Calculated properties

crystal, symmetry, system, theory, remark, result
(110) Mg3La4Ge surface, "P4/mmm, no. 123", 5.6 Å film, PBEsol, -, calculated VBM–CBM gap 0.0 eV
TiCr3C2Si2, "P3m1, no. 156", "Cl_C (next to 3 Cr and 3 Ti), 1 in 8", PBEsol, -, density of states N(E) averaged over approximately EF ± 0.4 eV 0.824 states/eV per atom; spin polarisation near the Fermi level 5.79 %; largest atomic spin magnetic moment 0.515 μ_B
Sr2SnGe2, P4/mbm, -, HSE06, -, density of states N(E) averaged over approximately EF ± 0.4 eV 0.366 states/eV per atom
HfTiBr5I, Cm, -, HSE06+D3(BJ), -, largest atomic spin magnetic moment 1.534 μ_B
MnAu14Ge, "Amm2, no. 38", "neutral Mn_Au (site 6 of 7), 32-atom cell", HSE06, -, density of states N(E) averaged over approximately EF ± 0.4 eV 0.287 states/eV per atom; spin polarisation near the Fermi level 0.19 %; net spin magnetisation per cell 13.27 μ_B; largest atomic spin magnetic moment 4.593 μ_B
LiZrCu2Au2, "Imm2, no. 44", -, LDA, -, density of states N(E) averaged over approximately EF ± 0.4 eV 0.579 states/eV per atom
CoNbGe2, P4/nmm, "(100) surface, 3.7 Å film", PBEsol, -, E_vac − EF 4.4 eV
(010) LaIrIn2 surface, "Cmcm, no. 63", 15.3 Å film, HSE06, -, E_vac − EF 3.2 eV
Zr5P2Se4, "C2/m, no. 12", -, mBEEF, -, density of states N(E) averaged over approximately EF ± 0.4 eV 0.325 states/eV per atom
InGa3P4, Amm2, "Cd substituting for In, 1 in 4", r2SCAN, -, substitution energy 1.2 eV
(010) In2Ga3P4As surface, "Cm, no. 8", 8.0 Å film, MS-PBEl, -, valence band maximum below the vacuum level 5.2 eV
Hf6NiTe2, P31m, "Br substituting for Te, 1 in 6", PBEsol, -, density of states N(E) averaged over approximately EF ± 0.4 eV 0.682 states/eV per atom
Sn12GeSiO16, "P3m1, no. 156", "neutral V_O (site 6 of 8), 30-atom cell", GW (G0W0 from HSE06), -, calculated maximum bandgap in the neighbourhood of the Fermi energy 1.867 eV; calculated HOMO-LUMO energy gap ΔEHL 1.867 eV
SmB2C2, P4/mbm, -, HSE06, -, calculated VBM–CBM gap 0.0 eV
(001) ScPdIn2 surface, "Cmcm, no. 63", 7.3 Å film, LDA, doubtful: the differences between the cells may be largely numerical noise or rounding, E_vac − EF 4.0 eV
Cs4Co2Se3SF2, "Cm, no. 8", -, GW (G0W0 from PBEsol), -, calculated VBM–CBM gap 1.2 eV